## TcN (technetium mononitride) in Pm-3m
DFT (PBEsol) results
volume: 10.6 Å^3/atom

## ordered NiGe<sub>0.25</sub>Si<sub>0.75</sub> in R3
AM05 results
remark: doubtful: it includes the strain energy of another functional's geometry
formation energy from the elements: -0.45 eV per atom

## W3MoO12 in P4mm, at 8 GPa
GLLB-SC results
calculated E<sub>g</sub>: 1.88 eV

## Cd<sub>7</sub>S<sub>6</sub>Se in R3m, (0001) in-plane biaxial strain of -1.5%
Stillinger-Weber (force field) results
volume: 24.7 Å^3/atom

## Ag2In2SeTe3 in C2, +2.4% biaxial strain in the (001) plane, other dimensions held
DFT (PBE) results
remark: doubtful: the gap is so narrow that the bands may be crossed or inverted
calculated minimum direct energy gap: 0.016 eV

## In3GaSe3S in P3m1, +3% biaxial strain in the (0001) plane, other dimensions held
PET-MAD-S 1.6+D3(BJ) (machine-learned potential) results
remark: without LO-TO splitting
highest Γ-point phonon frequency: 269 1/cm

## ordered Hf<sub>0.25</sub>Zr<sub>0.75</sub>Se<sub>2</sub> in P-43m
PET-OMAD-S (machine-learned potential) results
formation energy from the elements: -1.10 eV per atom

## GaAl<sub>2</sub>B<sub>3</sub>P<sub>6</sub> in P3m1
DFT (r2SCAN) results
directional harmonic mean hole mass ⟨1/m<sub>h</sub>*⟩⁻¹: 0.369 m_e

## HfSnS2Se2 in Cm, +1.6% biaxial strain in the (001) plane
DFT (PBEsol) results
largest S–ligand distance in the first coordination shell: 2.716 Å
lattice strain perpendicular to the (001) planes: -0.898 %

## CaCdHg<sub>6</sub>S<sub>8</sub> in P-42m
DFT (r2SCAN) results
calculated minimum direct energy gap: 0.537 eV

## BiSbBr<sub>6</sub>, 2D sheet
DFT (r2SCAN) results
electron affinity (EA): 4.05 eV

## Sn<sub>3</sub>Ge<sub>5</sub>S<sub>4</sub>Se<sub>4</sub>, 2D sheet, isotropic in-plane strain of +3%
DFT (PBEsol) results
average nearest-neighbor distance: 2.514 Å
vertical distance between the top and bottom atoms: 8.057 Å
distance from sulfur to the closest atom in its first coordination shell: 2.382 Å
largest S–ligand distance in the first coordination shell: 2.710 Å

## ordered Hf<sub>0.5</sub>Ti<sub>0.5</sub>O<sub>2</sub> in I-4m2, (001) in-plane biaxial strain of +0.8%
DFT (r2SCAN) results
calculated E<sub>g</sub>: 2.56 eV
experimental value: Hf0.5Ti0.5O2 (orthorhombic, Pbcn): optical gap 3.42 eV (film, annealed, indirect allowed transition, XPS Hf:Ti 0.38:0.62, optical absorption)

## YSc2N3 in Immm, at 4 GPa
DFT (LDA) results
calculated E<sub>g</sub>: 0.00 eV

## WSeTe in P-6m2, biaxially strained by +1.5% in the (0001) plane, cell otherwise fixed
PBE+D3(BJ) results
average nearest-neighbor distance: 2.641 Å
distance from selenium to the closest atom in its first coordination shell: 2.568 Å
largest Se–ligand distance in the first coordination shell: 2.568 Å

## BiSbAs<sub>2</sub>O<sub>10</sub> in P-1, (100) in-plane biaxial strain of -2%
MACE-MPA-0 (machine-learned potential) results
volume: 14.3 Å^3/atom

## PbSi<sub>2</sub>C<sub>3</sub> in Imm2, uniaxial strain ∥ [010]: +2.4%
WC results
m<sub>e</sub>*: 0.28 m_e

## Cs<sub>3</sub>BrI<sub>2</sub> in C2/m
PBE+D3(BJ) results
m<sub>e</sub>*: 0.30 m_e

## ZrW<sub>5</sub>N<sub>6</sub> in C2/m
DFT (PBE) results
remark: doubtful: it includes the strain energy of another functional's geometry
formation energy from the elements: -0.17 eV per atom

## Zn<sub>2</sub>PbBi in Pm
revPBE results
volume: 25.1 Å^3/atom

## ordered Mo<sub>0.5</sub>W<sub>0.5</sub>Te<sub>2</sub> in C2/m, uniaxial strain ∥ [010]: -1.5%
rVV10 results
remark: doubtful
m<sub>e</sub>*: 0.50 m_e

## Y<sub>2</sub>Sc<sub>2</sub>Al<sub>3</sub>N<sub>7</sub> in R-3m
PET-MAD-S 1.6 (machine-learned potential) results
formation energy from the elements: -1.66 eV per atom

## Ta<sub>2</sub>WMoSe<sub>8</sub> in P3m1, (0001) in-plane biaxial strain of -1.5%
r2SCAN+rVV10 results
DOS within ~0.4 eV of E<sub>F</sub>: 0.342 states/eV per atom

## Ba<sub>3</sub>Ti<sub>2</sub>ZrO<sub>9</sub> in Cmmm, biaxially strained by -2.4% in the (001) plane, cell otherwise fixed
optB88-vdW results
calculated minimum direct energy gap: 2.249 eV

## Cd3In2Ge3C2 in P-6m2, at 3 GPa
DFT (r2SCAN) results
volume: 20.0 Å^3/atom

## CdTe (cadmium(II) telluride), uniaxial strain ∥ [001]: +1.6%
PW91 results
calculated minimum direct energy gap: 0.537 eV
experimental value: unstrained CdTe (F-43m): band gap 1.44 eV (298 K)

## Ba<sub>2</sub>ZrTiO<sub>6</sub> in P4/mmm, uniaxial strain ∥ [110]: -2%
PW91 results
calculated minimum direct energy gap: 1.944 eV

## Ag<sub>2</sub>CuSn in Pm, uniaxial strain ∥ [010]: +1.2%
PET-MAD-S 1.6 (machine-learned potential) results
volume: 17.3 Å^3/atom

## LaAlO3 in Imma, at 4 GPa
DFT (PBEsol) results
calculated minimum direct energy gap: 3.750 eV
experimental value: LaAlO3 (perovskite, R-3c) at ambient pressure: band gap 5.6 eV

## TiTa8AlC6 in P-6m2
MACE-MPA-0 (machine-learned potential) results
volume: 12.9 Å^3/atom

## Rb<sub>2</sub>KFe<sub>3</sub>O<sub>6</sub> in P-1
PBE+U results
a: 6.707 Å
cell length b: 7.505 Å
c-axis length: 8.859 Å

## Pb3Mn2O7 in I4/mmm
PBE+U results
formation energy from the elements: -1.59 eV per atom